Simulation summary

Formula; Case; Theory; Remark; Stacking energy relative to AbBcA BcCaB [meV per unit cell]; Interlayer distance between facing atomic planes [Å]; Potential step ΔV (upper minus lower vacuum) [mV]
bilayer of α-In2Se3-type Al2Te3 (fourfold side down) with its upper layer shifted 1/6 of the cell's long diagonal from AbBcA AbBcA stacking; sites lettered from the bottom, anions in capitals, AbBcA BcCaB is at 1/3; r2SCAN+rVV10; "not checked against measurements; rough, as the gap is nearly or fully closed"; 50.91; 3.913; -2509.9